First-principles data

Stillinger-Weber (force field) run on ZnCd4SSe4 (Imm2), +1.5% shear strain between [100] and [010] finished: frequency of the lowest Γ-point optical mode (negative values denote imaginary frequencies) = 56.39 cm^-1
v2-sregTM run on beta-BaHfP2O8 finished: conduction-band effective mass = 0.72 m_e
PBEsol run on K2NaIrF6 (Fm-3m) finished: volume per atom = 14.8 Å³ per atom
BEEF-vdW run on YCuGe (P6_3mc, no. 186) finished: volume per atom = 19.3 Å³ per atom
r2SCAN+SOC run on Ba2CaSr3F6 (C2/m, no. 12) finished: volume per atom = 26.2 Å³ per atom
GW (G0W0 from r2SCAN) run on MgCd5S3Se3 (P3m1, no. 156) finished: computed band gap E_g = 2.05 eV
HISS run on Pb2SnSSe2 (P-3m1) finished: computed band gap E_g = 0.49 eV
PBEsol run on Co2HfSi2 (I4/mmm, no. 139), +3% biaxial strain in the (100) plane finished: DOS within ~0.2 eV of E_F = 0.499 states/eV per atom, Drude plasma energy ħω_p averaged over directions = 4.428 eV, product of resistivity and electron mean free path, averaged over directions = 12.26 10⁻¹⁶ Ω m², energy difference ΔE with respect to the unstrained lattice = 24.36 meV/atom, avg. in-plane stress (+ = tension) = 9.582 GPa
rMS-RPBEl run on Ga4AlN4As (Imm2) finished: formation enthalpy = -0.33 eV per atom
r2SCAN run on pyrite-type GeN2, +1% biaxial strain in the (001) plane (remark: without LO-TO splitting) finished: ω_max(Γ) = 970 cm^-1
r2SCAN+D3(BJ) run on Hg3As2I2 (C2/m, no. 12), at 2 GPa finished: volume per atom = 29.1 Å³ per atom
PBEsol run on BaPdSn2 (R-3m, no. 166) finished: elastic Debye temperature θ_D = 213.3 K
r2SCAN+rVV10 run on PbMnF6 (R-3m, no. 166) finished: volume per atom = 12.4 Å³ per atom
r2SCAN+D3(BJ) run on Bi2SSe2 (R-3m, no. 166) (remark: without LO-TO splitting) finished: ω_max(Γ) = 225 cm^-1
PBEsol+SOC run on InB2P2Sb (P3m1), on the lattice of GaB2P2Sb finished: computed band gap E_g = 0.00 eV
r2SCAN run on MoRh (Cmmm, no. 65) finished: formation enthalpy = -0.19 eV per atom
r2SCAN run on MgSn2Bi2 (Cmc2_1, no. 36) (remark: doubtful: it relaxed to a cell whose proportions differ from the given one's by over 8%) finished: formation enthalpy = 0.05 eV per atom
PBEsol run on GaTaO4 (Cmmm, no. 65), +2% uniaxial strain along [010] finished: energy difference ΔE with respect to the unstrained lattice = 2.687 meV/atom, axial stress under uniaxial loading (tensile positive) = 4.092 GPa
PET-OMat-S (machine-learned potential) run on Zr3Co6AlIn2 (Immm, no. 71) finished: formation enthalpy = -0.36 eV per atom
PBEsol run on Ta3MnRh4 (I4/mmm) finished: transverse wave speed c_T in a polycrystalline solid = 2.668 km/s, elastic Debye temperature θ_D = 362.6 K
r2SCAN+D3(BJ) run on SbScSe2Te (Cm, no. 8) finished: ρ_calc = 5.386 g/cm3, nearest-neighbor distance averaged over all atoms = 2.720 Å, a-axis length = 19.67 Å, b-axis lattice constant = 3.962 Å, lattice parameter c = 7.191 Å, angle between the a and c axes of the conventional cell = 95.53 °
HSE06 run on BaMg2Zn2 (C2/m, no. 12) (remark: without LO-TO splitting) finished: ω_max(Γ) = 232 cm^-1
PBEsol+SOC run on FeC2N2Se2 (C2/m, no. 12) (remark: not the ground state) finished: DOS within ~0.4 eV of E_F = 0.495 states/eV per atom, maximum local spin moment = 3.371 Bohr magnetons, maximum absolute local orbital moment = 0.086 Bohr magnetons
TM run on CrZrWN3 (P3m1, no. 156) finished: DOS within ~0.2 eV of E_F = 0.470 states/eV per atom